{"compound": "hexagonal La2O3 (0001)", "system": "slab thickness = 18.5 Å", "method": "PBE+D3(BJ)", "remark": "doubtful: it includes the strain energy of another functional's geometry", "surface energy [J m⁻²]": 0.97}